DFT results

r2SCAN gives Y<sub>3</sub>GaN<sub>2</sub> (P6<sub>3</sub>/mmc, No. 194) a particle elongation (Gibbs–Wulff construction) of 1.52, a flatness of the equilibrium crystal habit of 1, a dominant facet family's share of the equilibrium crystal shape (ECS) area of 54 %, an area-weighted mean surface energy from the Wulff construction of 1.25 J/m², a 5 nm particle formation energy of -1.260 eV per atom and a degree of sphericity of the equilibrium crystal habit of 0.92.